Calculated properties

Crystal  Symmetry  Functional  Energy of mixing from Ag5PS4I2 and Ag5PS4Cl2 in the Amm2 structure [meV/atom]
Ag5PS4ICl  #6  DFT-PBEsol  -3.769